Calculated properties

Al substituting for Si at the Σ5 (210)[001] symmetric tilt grain boundary in fluorite NiSi2 (one solute atom per 1.30 nm²) was studied in r2SCAN (remark: not checked against measurements), where its lowest segregation energy, referenced to a substitutional site in bulk NiSi<sub>2</sub> (negative values favour segregation) equals 0.04 eV.